Calculated properties

tetragonal Al2CuTi (space group P4/mmm, No. 123)
functional: HSE06 hybrid DFT
Debye temperature from elastic constants: 551.8 K

cubic HgBa2Ge (space group Fm-3m, No. 225)
functional: PET-OMAD-S (machine-learned potential)
polycrystalline longitudinal sound velocity: 2.826 km/s
shear sound speed (polycrystalline): 1.630 km/s
Debye temperature from elastic constants: 168.4 K

cubic InRuLi2 (space group F-43m, No. 216)
functional: r2SCAN meta-GGA
enthalpy of formation: 0.0 eV/atom

monoclinic Cd3STe2 (space group C2, No. 5), on the lattice of Hg3STe2
functional: r2SCAN meta-GGA
average nearest-neighbor distance: 2.786 Å
mean radius of the first coordination shell around the cadmium site: 2.815 Å